DFT results

* Rh2Mg4Sr (space group P42/mnm): r2SCAN meta-GGA λ at the reflectance dip 410 nm, reflectance at the dip minimum 56 %
* L12 Al3U: r2SCAN meta-GGA λ at the reflectance dip 390 nm, reflectance at the dip minimum 51 %
* Cu3Ir4O12 (space group Im-3): r2SCAN+U λ at the reflectance dip 680 nm, reflectance at the dip minimum 15 %
* RhNiSc4 (space group C2/c): r2SCAN meta-GGA λ at the reflectance dip 510 nm, reflectance at the dip minimum 44 %
* ordered Hf0.25Ti0.75N (space group Pm-3m): r2SCAN meta-GGA λ at the reflectance dip 420 nm, reflectance at the dip minimum 9 %
* ordered LaCo2Ga0.5Al0.5 (space group P-3m1): r2SCAN meta-GGA λ at the reflectance dip 440 nm, reflectance at the dip minimum 44 %
* antiperovskite Sc3InB (space group Pm-3m): r2SCAN meta-GGA λ at the reflectance dip 630 nm, reflectance at the dip minimum 39 %
* Ag5CuLa6 (space group Cmmm): r2SCAN meta-GGA λ at the reflectance dip 580 nm, reflectance at the dip minimum 49 %
* MgPdAgGa (space group F-43m): r2SCAN meta-GGA λ at the reflectance dip 510 nm, reflectance at the dip minimum 9 %
* LaSbO (space group I4/mmm): r2SCAN meta-GGA λ at the reflectance dip 470 nm, reflectance at the dip minimum 38 %
* La6SiAs2S3 (space group C2/m): r2SCAN+rVV10 λ at the reflectance dip 670 nm, reflectance at the dip minimum 23 %
* BiIn3 (space group P4/mmm): r2SCAN+rVV10 λ at the reflectance dip 580 nm, reflectance at the dip minimum 76 %
* Au4ScSi2 (space group Cmmm): r2SCAN meta-GGA λ at the reflectance dip 500 nm, reflectance at the dip minimum 50 %
* Au3RhSr2Ge4 (space group P-4m2): r2SCAN meta-GGA λ at the reflectance dip 420 nm, reflectance at the dip minimum 36 %
* MnTiB (space group P-62m): r2SCAN meta-GGA λ at the reflectance dip 530 nm, reflectance at the dip minimum 46 %
* PtRh2Zr (space group P4/mmm): r2SCAN meta-GGA λ at the reflectance dip 610 nm, reflectance at the dip minimum 45 %